Within scalar-relativistic MP2, an isolated neutral Ga–Y atom pair (lowest-energy state found, classical scattering from the repulsive branch, as a function of c.m. collision energy) (remark: not checked against measurements) is found to have a momentum-transfer cross section (at 100 eV) of 4.26 Å², a momentum-transfer cross section (at 300 eV) of 2.59 Å², a momentum-transfer cross section (at 1000 eV) of 1.42 Å² and a momentum-transfer cross section (at 3000 eV) of 0.753 Å².